Crystal  Space group  Case  Functional  Result
BeMnV  Ama2  (001) plane strained biaxially by +1.5%  PBEsol  maximum distance from Mn to its first-shell neighbors 2.682 Å; perpendicular strain ε_⊥ along the (001) normal -1.067 %
ZrVMn  Imma  -0.75% uniaxial strain along [010]  PBE  maximum distance from Mn to its first-shell neighbors 2.534 Å; mean transverse strain ε_trans 0.271 %